r²SCAN+rVV10 with HSE06 band edges gives As_{Se} in rock-salt PbSe (space group No. 225) (in the growth that favours it most, with chemical potentials relative to the elements of 0 eV for As and -1.16 eV for Se) (remark: not checked against measurements) a formation energy in the -1 charge state with the Fermi level at the valence band maximum of 0.53 eV and a formation energy (EF = Eg/2) of 0.17 eV.